- SiH3(NiPr2)/β-Si3N4(0001) (clean surface), coverage 0.67 per nm², reacted: split into SiC6H14N (on N and Si), H (on Si) and 2 × H (on N), 1 Si-H and 2 C-H bonds opened: RPBE-D3//r2SCAN+rVV10 (remark: not checked against measurements; the surface is metastable, as it has a lower form; other products may be lower) reactive adsorption energy from the gas (negative if exothermic) -6.55 eV
- Ar at the Σ9 (114)[1-10] symmetric tilt grain boundary in bcc Mo, substituting on the most compressed Mo site, one solute atom per 0.84 nm²: r2SCAN (remark: this method missed its lab check; the solute relaxes over 1 Å off that site) E_seg relative to a substitutional site in bulk Mo (negative if bound) -1.43 eV
- extra Sc atom in amorphous fluorosilicate glass (SiOF) with 7% F, net charge +3, Fermi energy at midgap, cell average over ground-state sites: DD-PBE0 on r2SCAN geometries (remark: not checked against measurements; the glass is a bond-switching model) solution energy relative to a free Sc atom -3.24 eV
- a-In–Ga–Zn–O with cation ratio In:Ga:Zn = 3:1:1, Zn atom (bonded to 4 O; 3.69 Å from the defect) at an O vacancy holding one H (charge -1; as H on metal; the missing O was bonded to 2 In and 2 Zn; nearest metals Zn at 1.8 Å, Zn at 1.9 Å, In at 2.1 Å, In at 2.6 Å and Zn at 3.7 Å): r2SCAN (remark: such values missed their lab check; a learned potential made the glass; it may ionize in a larger cell; metals trap two of the electrons, and in HSE06 such forms are almost never as stable as charge +1) ⁶⁷Zn quadrupole coupling C_Q (eQV_zz/h) -28.5 MHz, EFG asymmetry parameter η 0.19
- clean CoO(100), reaction CoCl2(PMe3)* + PMe3(g) → CoCl2(PMe3)2* at a top Co atom (originally bonded to 5 O), simulation cell with a 1.42 nm² cross-section parallel to the surface: HSE06-D3(BJ)//r2SCAN+rVV10 (remark: not checked against measurements; includes a rearrangement of the surface) reaction energy of the ligand uptake step -0.71 eV
- H-covered Ge(111) with one adatom bound to each topmost Ge, etch step (*Ge)GeH2Cl + H2O(g) → *GeH + GeH2Cl(OH)(g) (H2O breaking the last Ge-Ge back bond), computational cell spanning 1.25 nm² in the surface plane: r2SCAN+rVV10 ΔE_ZPE, adsorbed reactant to TS -0.01 eV, zero-point correction to the barrier measured from the separated reactants 0.04 eV, ZPE correction to E_ads (before reaction) 0.05 eV, change in zero-point energy from isolated reactants to isolated products -0.02 eV
- anatase TiO2, Ni dopant on a Ti site (NiTi), charge +2, spin 1, about C2 symmetry, nucleus: Ti with 6 O at 1.81 to 2.16 Å, 2.16 Å from the atom with the most spin, mean of 2 alike: HSE06 (remark: hardly checked against measurements for such a metal; a lower, rearranged state exists) smallest-magnitude principal value of the ⁴⁷Ti hyperfine tensor 0.96 MHz, principal value of A(⁴⁷Ti) with the second-largest magnitude 1.12 MHz, ⁴⁷Ti principal hyperfine coupling constant (largest in magnitude) 1.31 MHz, core correction A_1c to the isotropic ⁴⁷Ti HFCC -0.38 MHz
- amorphous In-Ga mixed oxide with a molar In-to-Ga ratio of 1:5, O atom (neighbours Ga at 1.91 Å (which has 5 O), Ga at 1.93 Å (5 O), Ga at 1.94 Å (5 O)), defect-free quenched configuration #8, spectral broadening 1 eV, measured ZnO peak used as the energy calibration standard: r2SCAN with half a core hole (remark: such values missed their lab check; a learned potential made the glass) location of the 5th of 5 maxima in the O K-edge absorption cross-section 547.3 eV